MgVO(PO$_{4}$) in P$\bar{1}$ | r2SCAN+U | bulk modulus: 120 GPa
Rh$_{4}$PdIn$_{5}$ in P4/mmm | r2SCAN | elastic constant (C11): 223 GPa | elastic constant (C12): 118 GPa | elastic constant (C13): 152 GPa | elastic constant (C33): 181 GPa | elastic constant (C44): 80.3 GPa | elastic constant (C66): 73.3 GPa
TcAlGe in I4mm | r2SCAN | computed least direct gap: 1.07 eV
Er$_{4}$Rh$_{7}$Sb$_{6}$ in Im$\bar{3}$m | r2SCAN | electrons per atom (filled shells, Sb 5p): 3.4 | band centre from the Fermi level (filled shells, Sb 5p): -4.29 eV